We ran ωB97M-V//r²SCAN+rVV10 on the reaction O-H* + Si(nPr)Cl3 → O-SiCl3* + C3H8 (first ligand exchange) on α-cristobalite SiO2(101) with 4.9 single silanols per nm² (1.63 nm² cell) (remark: r2SCAN+rVV10 missed its lab check on barriers) and found that its activation barrier (from the adsorbed state) is 2.11 eV, its transition-state energy (relative to the separated reactants) is 1.48 eV, its reverse barrier (from the adsorbed products) is 3.08 eV and its overall barrier (largest rise from any state to a later one, desorption included) is 2.11 eV.
When the reaction SiHCl3(g) → SiCl3* + H* (dissociative adsorption) at two neighbouring top atoms (bare Si and bare Si) on otherwise hydrogen-terminated Si(111) surface (1.15 nm² surface cell) is calculated with HSE06-D3(BJ)//r²SCAN+rVV10 (remark: r2SCAN+rVV10 missed its lab check on barriers), the activation barrier (from the adsorbed state) is 0.18 eV, the transition-state energy (relative to the separated reactants) is -0.34 eV, the reverse barrier is 2.49 eV and the overall barrier (largest rise from any state to a later one) is 0.18 eV.